Cu2ZnGeTe4 (I-4) (+1.5% uniaxial strain along [001]) was studied in vdW-DF, where its strain energy equals 0.685 meV/atom and its uniaxial tensile stress (negative in compression) equals 0.475 GPa.
Within GGA-PBEsol, 3C-Ag (+0.75% (111) biaxial strain) (remark: doubtful: the k-mesh, or the interpolation on it, may be too coarse) is found to have a strain energy of 1.034 meV/atom and a mean in-plane stress (negative in compression) of 1.440 GPa.
Within SevenNet-l3i5+D3(BJ) (machine-learned potential), lakargiite (ZrCaO3) (+2.4% (010) biaxial strain) is found to have a strain energy of 15.23 meV/atom and a mean in-plane stress (negative in compression) of 7.596 GPa.
Within DFT-LDA, R-Nb2O5 (uniaxially strained by +2.4% along [001]) is found to have a strain energy of 5.656 meV/atom and a uniaxial tensile stress (negative in compression) of 5.263 GPa.
monoclinic GaBiS (gallium bismuth sulfide) (C2/m) (+0.5% (100) biaxial strain) was studied in r²SCAN+D3(BJ), where its strain energy equals 0.189 meV/atom and its mean in-plane stress (negative in compression) equals 0.300 GPa.
orthorhombic Pt-Ni-Cu-Al compound Pt3Ni2CuAl6 (Cmmm) (-2.25% equibiaxial strain in (001), other strain components zero) was studied in PET-OMat-S (machine-learned potential), where its strain energy equals 15.08 meV/atom and its mean in-plane stress (negative in compression) equals -8.278 GPa.
Within r²SCAN, rhombohedral SnBi2ZrO6 (tin bismuth zirconium oxide) (R3) (+4.5% shear, axes [0001] and [1-100]) is found to have a strain energy of 1.034 meV/atom and a shearing stress of 0.570 GPa.
tetragonal Pt-Hg-In compound Pt3HgIn2 (P4/mmm) (+3% (001) biaxial strain) was studied in PET-OMAD-S (machine-learned potential), where its strain energy equals 2.367 meV/atom and its mean in-plane stress (negative in compression) equals 0.499 GPa.
Within r²SCAN, pyrochlore In2Ge2O7 (uniaxially strained by +2.4% along [110]) is found to have a strain energy of 3.824 meV/atom and a uniaxial tensile stress (negative in compression) of 5.017 GPa.
Within r²SCAN, orthorhombic SrMgSi (strontium magnesium silicide) (Pnma) (uniaxially strained by +1% along [100]) is found to have a strain energy of 0.734 meV/atom and a uniaxial tensile stress (negative in compression) of 0.957 GPa.
trigonal Rh3Zn2Sb (rhodium zinc antimonide) (P-3m1) (uniaxially strained by -2.4% along [11-20]) was studied in r²SCAN (remark: doubtful: the k-mesh, or the interpolation on it, may be too coarse), where its strain energy equals -1.041 meV/atom and its uniaxial tensile stress (negative in compression) equals -0.588 GPa.
Within GGA-PBEsol, orthorhombic antiperovskite Sr3SiO (-1.2% (001) biaxial strain) is found to have a strain energy of 2.260 meV/atom and a mean in-plane stress (negative in compression) of -1.193 GPa.
Within MEAM (force field), cubic Ti-Co compound TiCo7 (Fm-3m) (-0.75% (001) biaxial strain) is found to have a strain energy of 0.427 meV/atom and a mean in-plane stress (negative in compression) of -0.824 GPa.
Hf2Zr6ON (Fm-3m) (-0.5% uniaxial strain along [110]) was studied in SevenNet-0 (machine-learned potential), where its strain energy equals 0.166 meV/atom and its uniaxial tensile stress (negative in compression) equals -0.571 GPa.
Within MACE-MPA-0 (machine-learned potential), CuCd2GaS4 (I-42m) (-0.5% uniaxial strain along [001]) is found to have a strain energy of 0.075 meV/atom and a uniaxial tensile stress (negative in compression) of -0.215 GPa.
Within Stillinger-Weber (force field), monoclinic Zn4Cd2S2TeSe3 (Cm) (+2% axial strain along [001] at fixed cross-section) is found to have a strain energy of 3.571 meV/atom and a uniaxial tensile stress (negative in compression) of 2.304 GPa.